We ran HSEsol on a (100)-oriented film of InPt₂Ti₂ (thickness t ≈ 7 Å (ordered-cell indices), Pd substitution at the outermost Pt sites) and found that its density of states within about 0.2 eV of the Fermi level is 0.647 states/eV per atom.
We ran PBEsol on Hg₂STe₃Zn₂(010) surface in Cm, #8 (thickness t = 6.5 Å) and found that its ionization energy is 5.41 eV.
When Au₂CuNiSn₂(010) surface in Immm, #71 (thickness t = 8.3 Å) is calculated with PBEsol (remark: doubtful), the density of states within about 0.2 eV of the Fermi level is 0.442 states/eV per atom.
We ran r2SCAN on Ta2Mo in C2/m and found that its density of states within about 0.4 eV of the Fermi level is 0.823 states/eV per atom.
We ran r2SCAN+rVV10 on Mo₂S₃Se₅Ta₂ in P3m1, #156 and found that its lattice constant a is 3.332 Å and its lattice constant c is 25.50 Å.
When CGe₁₅ in P1, #1 is calculated with SCAN, the density of states within about 0.4 eV of the Fermi level is 0.068 states/eV per atom.
We ran N12 on Ti3MoIr2 in Cmmm and found that its density of states within about 0.2 eV of the Fermi level is 0.454 states/eV per atom.
When the (100) surface of Sr3Cu2Ga7 in C2/m (4.6 Å film) is calculated with BEEF-vdW (remark: doubtful: it includes the strain energy of another functional's geometry), the surface energy is 0.64 J/m2.
When AlHg₂KS₄(100) surface in I222, #23 (thickness t = 12.8 Å) is calculated with r2SCAN, the electron affinity is 3.95 eV.
When a neutral P interstitial in In2GaP3 in Pmn21 (24-atom cell, from the pure elements) is calculated with TPSS (remark: doubtful: it includes the strain energy of another functional's geometry), the formation energy is 2.89 eV.
When Au₂Cu₃Pt₂ in P-1, #2 is calculated with vdW-DF3-opt1 (remark: doubtful: it includes the strain energy of another functional's geometry), the formation energy is -0.04 eV/atom.
We ran HSE06 on IrRhTa in P6₃/mmc, #194 and found that its density of states within about 0.4 eV of the Fermi level is 0.505 states/eV per atom.
We ran PET-MAD-S 1.6 (machine-learned potential) on InPSZn in R3m, #160 and found that its bulk modulus is 66 GPa.
When Ce₄O₃S₅ in P-43m, #215 is calculated with r2SCANh, the calculated band gap is 1.49 eV.
We ran PET-OMat-S (machine-learned potential) on Hf₂Rh₃Y in P4/mmm, #123 and found that its shear modulus (Hill average) is 41.48 GPa, its Young's modulus (Hill average) is 113.1 GPa, its elastic constant C11 is 176.6 GPa, its elastic constant C12 is 126.6 GPa, its elastic constant C13 is 105.2 GPa and its elastic constant C33 is 216.2 GPa.
When Cl₄CsH₂Rb in I422, #97 is calculated with r2SCAN+SOC (remark: doubtful: it includes the strain energy of another functional's geometry), the formation energy is -1.46 eV/atom.
When the (100) surface of YFeSi in P4/nmm (10.0 Å film) is calculated with AM05 (remark: doubtful: it includes the strain energy of another functional's geometry), the surface energy is 2.00 J/m2.
We ran r2SCAN on an arsenic-for-nitrogen substitution (As_N) (site 4 of 4) in CN₄VW₄ in P3m1, #156 (1/16 substitution) and found that its density of states within about 0.4 eV of the Fermi level is 0.334 states/eV per atom.
We ran SCAN+rVV10 on the neutral boron vacancy (V_B) in B₂Fe₂N₃Y₃ in I4/mmm, #139 (cell size N_atoms = 50) and found that its density of states within about 0.4 eV of the Fermi level is 0.238 states/eV per atom, its spin polarisation near the Fermi level is 2.05 %, its net spin moment of the cell is 17.14 μB and its largest spin moment on one atom is 2.212 μB.
When neutral ruthenium on the aluminum site (Ru_Al) in Al₄CuRu in P4/mmm, #123 (cell size N_atoms = 24) is calculated with optB86b-vdW, the density of states within about 0.4 eV of the Fermi level is 0.504 states/eV per atom.
We ran r2SCAN+rVV10 on CaTlSCl in R3m and found that its lattice constant a is 4.047 Å, its lattice constant c is 23.29 Å, its density is 4.704 g/cm³, its mean distance to the nearest neighbour is 2.839 Å and its mean distance from Cl to its 3 nearest neighbours is 2.801 Å.
We ran HISS on AlGa₃S₂Se₂ in P3m1, #156 and found that its calculated widest gap near the Fermi level is 2.278 eV and its calculated gap between filled and empty levels is 2.278 eV.
When a nitrogen-for-sulfur substitution (N_S) (next to 1 Mo and 2 Nb) in Mo₂NbReS₈ in Pmm2, #25 (1/16 substitution) is calculated with r2SCAN+D3(BJ)-ATM, the density of states within about 0.4 eV of the Fermi level is 0.369 states/eV per atom.
We ran r2SCAN on I₆MnRb₂(111) surface in Fm-3m, #225 (thickness t = 12.8 Å) and found that its surface energy is 0.08 J/m2.
We ran rev-vdW-DF2 on a lead-for-niobium substitution (Pb_Nb) in Mg₄N₈Nb₃Zr in R-3m, #166 (1/6 substitution) and found that its density of states within about 0.4 eV of the Fermi level is 0.286 states/eV per atom.
We ran vdW-DF-cx on a chromium-for-molybdenum substitution (Cr_Mo) (next to 6 Se) in Mo₃NbSe₄Te₄ in P3m1, #156 (1/9 substitution) (remark: doubtful: it includes the strain energy of another functional's geometry) and found that its substitution energy is 0.93 eV.
When HfPd3 in Pm-3m is calculated with HSE06 (remark: doubtful), the density of states within about 0.4 eV of the Fermi level is 0.262 states/eV per atom.
We ran N12 on Co₂N(11-20) surface in P-31m, #162 (thickness t = 9.3 Å) and found that its work function is 4.05 eV.
We ran r2SCAN on the (010) surface of W3MoN4 in Pmn21 (11.4 Å film) and found that its work function is 4.32 eV.
When TiIr4Zn2Ga in P4/mmm is calculated with vdW-DF2, the density of states within about 0.4 eV of the Fermi level is 0.263 states/eV per atom.
We ran vdW-DF2 on the (110) surface of La5CS4 in I4/m (19.3 Å film) and found that its density of states within about 0.2 eV of the Fermi level is 0.562 states/eV per atom.
We ran PBEsol on Cd₃MgS₆Zn₂ in P31m, #157 and found that its volume is 22.4 Å³/atom.